Q: What does HSE06 give for a pair made of C incorporated on the O sublattice and N incorporated on the O sublattice in monoclinic hafnium oxide (space group P21/c, monoclinic) (charge +2, spin 1/2, on the O site with 3 Hf at a mean 2.08 Å and the O site with 3 Hf at a mean 2.08 Å, about C1 symmetry, nucleus: Hf with 5 O at 2.05 to 2.15 Å, 1 N at 2.25 Å and 1 C at 2.27 Å, 2.27 Å from the atom with the most spin) (remark: hardly checked against measurements for such a metal; the orbital term is left out, and may be large; the isotropic part lacks core polarization)?
A: The isotropic ¹⁷⁷Hf hyperfine coupling a is -17.6 MHz and the axial ¹⁷⁷Hf hyperfine coupling b (A∥ = a + 2b) is 15.4 MHz.